{"formula": "additional F atom in a-Ta50Si20N30", "case": "in one cell, at the most stable site, with nearby atoms Ta 2.07, Si 2.48, Ta 2.63 Å away, without zero-point energy", "xc": "RPBE on rescaled r²SCAN geometries", "remark": "not checked against measurements; the glass itself settled at a site, which makes this unsure; a learned potential made the glass", "solution energy E_s per dissolved atom at the energetically preferred site, from F2 gas [eV]": -3.09}
{"formula": "α-cristobalite SiO2(101) with a single-silanol density of 4.9 nm⁻²", "case": "band of the skeletal bend at O bonded to C and Hf (mixed with the skeletal bend at Hf bonded to two Cl and four O; one mode per cell) at the reacting site after the step O-HfCl3* + HCOOH → O-HfCl2(O2CH)* + HCl (earlier: HfCl4 binds at O-H and loses Cl as HCl), computational cell 1.6 nm² in area", "xc": "rev-vdW-DF2", "remark": "not checked against measurements; the product may have lower forms", "IR intensity per cell with the field normal to the surface [km/mol]": 1.8}
{"formula": "Si-doped wurtzite Al0.75Sc0.25N with Si on 6.25% of cation sites and charge-compensating vacancies on 2.08% of cation sites", "case": "film orientation (0001), -2% biaxial strain, Al32Sc12Si3N48 simulation cell, one quasi-random structure", "xc": "r²SCAN+rVV10", "mean Bader charge on Si atoms [e]": 3.15}
{"formula": "hexagonal lanthanum(III) oxide", "case": "Al_La-Sr_La associate, charge -1, atom: Sr with 7 O at 2.40 to 2.83 Å, part of the defect", "xc": "PBEsol ΔSCF on r²SCAN geometries", "remark": "such values missed their lab check, which had only other elements", "Sr 3d BE shift referenced to the strontium-on-lanthanum defect with charge -1 [eV]": 0.04}
{"formula": "rutile stannic oxide", "sg": "No. 136", "case": "In_Sn-Sb_Sn associate, charge +1, spin 1/2, about Cs symmetry, nucleus: Sb with 6 O at 1.96 to 2.01 Å, part of the defect, 5.08 Å from the atom with the most spin", "xc": "HSE06", "remark": "the isotropic part lacks core polarization", "principal component of the ¹²¹Sb hyperfine A tensor with the lowest absolute value [MHz]": 0.13, "A(¹²¹Sb) principal value (second largest in magnitude) [MHz]": -0.25, "largest-magnitude principal component of A(¹²¹Sb) [MHz]": -0.34}
{"formula": "(Ba, Zr) co-substituted perovskite CaTiO3 (4 Ba on Ca sites and 4 Zr on Ti sites per 8 formula units)", "case": "one special quasirandom structure, stress-free", "xc": "PBEsol", "remark": "not checked against measurements; the perovskite cell's tilts and polarity may come from its cation order", "total energy minus the combined energy of 0.5 CaTiO3 and 0.5 BaZrO3, each in the perovskite structure [meV per formula unit]": 241.6}
{"formula": "elementary step H2* → 2H* on Ru(0001) in the presence of 2.9 CH2CHCH2* per nm²", "case": "slab area 1.02 × 10⁻¹⁴ cm² per cell", "xc": "rev-vdW-DF2", "remark": "this method missed its lab check on clean surfaces' barriers", "barrier height from the adsorbed reactant to the transition state [eV]": 0.01, "activation barrier for the back reaction starting from separately adsorbed products [eV]": 0.77, "apparent activation barrier, referenced to the gas-phase reactant [eV]": -0.41, "ΔΔE_TS (covered − clean, each vs. gas phase) [eV]": 0.07}
{"formula": "surface obtained by adding 7.6 N atoms per nm² to bare Mo(100)", "case": "recoil ejection of Mo from the surface, Mo kicked along the outward surface normal with 7.991 eV, bonded by 9 Mo-Mo and 4 Mo-N bonds, 0.35 Å beneath the topmost atom, 0.79 nm² supercell, T = 0 K, single trajectory", "xc": "r²SCAN molecular dynamics", "largest force drawing Mo back toward the surface [eV/Å]": 3.76, "outward normal displacement of Mo at peak force [Å]": 1.53, "polar emission angle as the Mo comes clear of the surface [°]": 35, "in-plane kinetic energy of Mo on leaving the surface [eV]": 0.27, "total kinetic energy of the slab atoms at the moment the Mo comes clear [eV]": 0.64, "largest slab-atom displacement at the moment the ejected Mo comes clear [Å]": 0.65}
{"formula": "wurtzite gallium(III) nitride", "case": "B_Ga-F_N associate, charge +1, spin 1/2, about C1 symmetry, nucleus: Ga with 3 N at 1.95 to 1.96 Å, with the most spin", "xc": "PBEsol on HSE06 geometries", "remark": "this charge is never the stable one", "⁶⁹Ga quadrupole coupling constant [MHz]": 36.2, "net spin within the atom's Voronoi cell [electrons]": 0.302}
{"formula": "amorphous GaZnO_x (Ga/Zn = 1/5)", "case": "O atom (bonded to 1 Ga and 3 Zn at 1.86 to 2.16 Å), pristine structure from quench run 6", "xc": "r²SCAN with semicore states", "remark": "such values missed their lab check; a learned potential made the glass", "electric quadrupole coupling constant C_Q of the O-17 nucleus [MHz]": 2.63}
{"formula": "bare α-Al2O3(0001)", "case": "surface Al atom (bonded to 3 O, and to C of the adsorbate; 0.3 Å above the adsorbate-free surface's top heavy atom) beside intact adsorbed BMe3, coverage 0.73 per nm²", "xc": "PBEsol ΔSCF on r²SCAN+rVV10 geometries", "remark": "its lab check passed, but had no case like this", "binding energy offset of the aluminum 2p3/2 photoemission peak from the substrate's own peak [eV]": 0.42}
{"formula": "a-InGaZnO (In:Ga:Zn = 1:2:1)", "case": "O atom (neighbours Ga at 1.82 Å (which has 4 O), Ga at 1.85 Å (4 O), Zn at 1.97 Å (4 O)), pristine structure from quench run 5", "xc": "r2SCAN", "remark": "not checked against measurements; a learned potential made the glass", "initial-state O 1s binding energy relative to the average for oxygen in the defect-free film [eV]": -0.17}